HSE06+D3(BJ) predicts that C6H4ClN3 in P-1 (at p = 1.5 GPa) (remark: doubtful) has a directionally averaged hole effective mass (harmonic mean) of 3.166 m_0.